When gaseous MoBr(CO)4⁻ (singlet, anion of: bromotetracarbonylmolybdenum) is calculated with ωB97X-D3(BJ), the charge on the Mo atom from Hirshfeld population analysis (HPA) is 0.21 e, the charge on the Br atom from Hirshfeld population analysis (HPA) is -0.42 e, the minimum Hirshfeld fragment charge of one carbonyl ligand is -0.26 e and the highest Hirshfeld charge on any carbonyl ligand is -0.14 e.

We ran LDA on r2SCAN+rVV10 geometries on a 180° domain wall on the (110) plane of Pca2_1 HfO$_2$ (with the tetragonal pattern kept and the polar layers shifted by half a cell) (remark: not checked against measurements) and found that its γ$_{DW}$ is 471.1 mJ/m² and its rigid-wall hopping barrier for one step, O staying in its cation tetrahedron is 44.5 mJ/m².

We ran rev-vdW-DF2 on the conversion of surface-bound RhCl(CO)$_2$ and AlH$_3$ into surface-bound AlH$_3$Cl and Rh(CO)$_2$ on Rh(111) (remark: this method missed its lab check) and found that its transition-state energy relative to the separately adsorbed reactants is 0.55 eV.

When gaseous CuCl(NH2)⁻ (singlet, anion of: amidochlorocopper) is calculated with ωB97X-D3(BJ), the distance between the copper and chlorine atoms is 2.163 Å, the distance between the copper and nitrogen atoms is 1.874 Å and the θ_Cl-Cu-N is 177 deg.

We ran r2SCAN + Boltzmann transport with electron-phonon scattering on C15 TaCr$_2$ (remark: this method missed its lab check on Hall coefficients for a constant mean free path) and found that its ordinary low-field Hall coefficient R$_H$ at 295 K (negative for electrons) is 2.85 ×10⁻¹⁰ m³/C and its Hall mobility limited by electron-phonon scattering at T = 295 K is 7.8 cm²/Vs.

When GaH$_2$(PH$_3$)⁺ → H⁺ + GaH(PH$_3$) in the gas phase is calculated with ωB97M-V//ωB97X-D3(BJ) (remark: not checked against measurements), the energy change on dissociation at 0 K is 9.40 eV.

When gaseous FeBr(CO)2 (name: bromodicarbonyliron) is calculated with ωB97M-V//ωB97X-D3(BJ) (remark: not checked against measurements; a ground state's spin is unsure; spin-contaminated), the vertical first electron affinity is 1.43 eV.

We ran PBEsol ΔSCF on r2SCAN+rVV10 geometries on a C atom (bonded to 2 H, C and S) of intact adsorbed EtSH on bare Ge(100), with buckled dimers (p(2×2)) (coverage 0.78 per nm²) (remark: its lab check passed, but had no case like this; less sure, as electrons probably drifted into a level that the hole pulls down) and found that its C 1s BE (vs. E$_{vac}$ of the adsorbate-free surface, one-point calibration to experiment) is 290.45 eV.

When the reaction OH* + Hacac → acac* + H2O (Hacac = acetylacetone (enol)) on amorphous SiO2 with 4.1 OH per nm² (1.45 nm² cell) is calculated with HSE06-D3(BJ)//r2SCAN+rVV10 (remark: not checked against measurements; one patch of a glass that a learned potential made; the slab has a lower form), the ΔE, separated reactants → adsorbed products is 0.03 eV, the ΔE$_r$ for non-interacting reactants going to non-interacting products is 0.36 eV and the energy of desorption of the volatile product is 0.33 eV.

We ran LAK on r2SCAN geometries on an O atom (bonded to 1 In, 1 Ga and 2 Zn; 3.42 Å from the defect) at an O vacancy (charge +2; the missing O was bonded to 2 Ga and 1 Zn; nearest metals Ga at 1.8 Å, Zn at 2.0 Å, Ga at 2.1 Å, Ga at 3.3 Å and Ga at 3.7 Å) in low-density a-InGaZnO$_4$ (ρ = 5.53 g/cm³) (remark: such values missed their lab check; a learned potential made the glass; the sign means little, as η is near 1) and found that its NQCC C_Q for ¹⁷O is -2.67 MHz.

We ran DD-RSH-CAM on interstitial Cl ($\mathrm{Cl_{i}}$) in zinc-blende AlP (space group F-43m, no. 216) (remark: a lower state may be missing; this method missed its lab check) and found that its ε(+/-) − E$_v$ is 1.63 eV and its E$_c$ − ε(+/-) is 0.86 eV.

We ran DFT (LDA) on wurtzite AlN co-doped with Ca (8.33% of cation sites) and Si (8.33% of cation sites) ((0001) film, biaxial strain ε = -3%, one Al$_{40}$Ca$_4$Si$_4$N$_{48}$ quasirandom cell, no domain walls) (remark: not checked against measurements) and found that its elastic modulus C11 is 392 GPa, its elastic modulus C12 is 172 GPa, its elastic modulus C13 is 122 GPa, its elastic modulus C33 is 400 GPa and its elastic modulus C44 is 83 GPa.

We ran HSE06 on r2SCAN geometries on an In atom (bonded to 6 O; 3.38 Å from the defect) at an O vacancy holding two H (charge +2; as one H on metal and a hydroxyl; the missing O was bonded to 1 In, 1 Ga and 2 Zn; nearest metals Ga at 1.8 Å, Zn at 2.1 Å, In at 2.5 Å, Zn at 2.9 Å and Zn at 3.5 Å) in amorphous multicomponent oxide with In, Ga and Zn cations in a mole ratio of 4:2:3 (remark: such values missed their lab check, which had only other elements; a learned potential made the glass) and found that its C_Q(¹¹⁵In) is -144 MHz.

When Ga in place of one Si atom 6.1 Å below the Si-terminated CoSi2(111) surface is calculated with rev-vdW-DF2, the z(Ga) − z(top atoms of clean surface) is -6.08 Å, the off-site relaxation distance of gallium is 0.01 Å, the distance from the gallium atom to its nearest cobalt neighbor is 2.36 Å, the distance from the gallium atom to its nearest silicon neighbor is 2.69 Å, the Ga Bader charge is 0.42 e and the largest host-lattice atomic displacement u$_{max}$ is 0.08 Å.

When an O atom (bonded to 1 In and 3 Zn; 2.91 Å from the defect) at an O vacancy (charge 0; the missing O was bonded to 1 In, 1 Ga and 1 Zn; nearest metals Ga at 1.4 Å, Zn at 1.5 Å, In at 2.8 Å, Ga at 3.3 Å and Zn at 3.5 Å) in amorphous In-Ga-Zn oxide (In:Ga:Zn = 1:1:4) is calculated with DFT-r2SCAN (remark: such values missed their lab check; a learned potential made the glass), the NQCC C_Q for ¹⁷O is -3.29 MHz and the quadrupole asymmetry parameter η is 0.31.

When one impact of a neutral 8 eV He atom on pristine W(100) (incident along the normal, on a line that passes 1.65 Å from W at the top and 1.80 Å from W at the top, slab at 0 K) is calculated with r2SCAN molecular dynamics (remark: one trajectory, not a mean), the final kinetic energy of the remaining atoms after 114 fs is 0.36 eV, the rise in the system's potential energy when the run ends at 114 fs is 0.32 eV and the total energy absorbed by the damping that represents the bulk at the final time of 114 fs is 0.02 eV.